DFT results

In₂PAs (P3m1, no. 156) | PET-OMAD-S (machine-learned potential) | heat of formation -0.19 eV/atom